First-principles data

Zr8C2N3 in C2/m / DFT-r2SCAN / resistivity–mean free path product along the worst axis: 23.3 ×10⁻¹⁶ Ω m²
RhPd6Au in P4/mmm / DFT-r2SCAN / CIE 1976 lightness: 87 / a* (CIELAB colour): 1 / b* coordinate in CIELAB colour space: 2 / C*: 3
YSc2HfN4 in P2/m / DFT-r2SCAN / volume-normalized absorption cross section of a small nanosphere in water (400–700 nm): 4.1 μm²/μm³ / volume-normalized absorption cross section of a small nanosphere in water (700–1350 nm): 35 μm²/μm³
C16H20CaO12P2 in P-1 / DFT-HSE06 / computed E_gap: 4.25 eV
Hf6PtBi2 in P-62m / DFT-r2SCAN / minimum Hf–Pt interatomic distance: 2.68 Å / minimum Hf–Bi interatomic distance: 3.02 Å
La(SeH)2Cl in P2_1/m / r²SCAN shifted to the HSE06 gap / index of refraction at 589 nm for light polarized 28° from the c-axis: 2.20 / n(589 nm) at 54° from the a axis: 2.25 / real part of the refractive index for E ∥ b at 589 nm: 2.25
ScPSe2S2 in P-1 / r²SCAN+rVV10 / V/N: 23.8 Å³/atom
KGdHgS3 in Cmcm / DFT-HSE06 / computed E_gap: 2.81 eV